cobalt gallium germanide (CoGaGe) (P4/nmm) was studied in GGA-PBEsol, where its orbital moment of the most magnetic element equals 0.027 μB, its Poisson's ratio (Voigt–Reuss–Hill average) equals 0.266, its longitudinal acoustic velocity (polycrystalline average) equals 5.450 km/s, its shear sound speed (polycrystalline) equals 3.079 km/s and its Debye temperature (elastic) equals 423.3 K.

Within GGA-PBEsol, the Co-Pd-Pt compound Co₂Pd₃Pt₄ (C2/m) (cell parameters taken from Co₂Pd₃Ni₄) is found to have a DOS within ~0.2 eV of EF of 1.021 states/eV per atom, a degree of spin polarisation around EF of -25.58 % and a maximum atom-resolved spin moment of 1.769 μB.

Within revTPSS, Na₃TeF (Pm3̄m) is found to have a volume of 20.6 Å3/atom.

Within HSE, the W-Pt-Ni-Al compound WPtNi₂Al₄ (R3m) (+2.25% uniaxial deformation along [112̄0], cell otherwise fixed) is found to have a calculated bandgap energy of 0.00 eV.

ordered Ge₀.₅Si₀.₅O₂ (P4̄2₁m) (-0.8% equibiaxial strain in (100)) was studied in GGA-PBEsol, where its total energy per atom referenced to zero strain equals 1.800 meV/atom and its average in-plane stress (σxx + σyy)/2 (tensile > 0) equals -3.854 GPa.

Within GGA-PBEsol, L10 NiFe (+1.2% uniaxial strain parallel to [001]) is found to have an average transverse strain of -0.432 %.

Within MACE-MPA-0 (machine-learned potential), the Ni-Co-In compound Ni₇CoIn₄ (P6̄m2) is found to have a formation energy per atom of 0.03 eV per atom.

Within HSE, the Ti-Cu-Zn compound TiCu₂Zn (P4/mmm) is found to have a formation energy per atom of -0.05 eV per atom.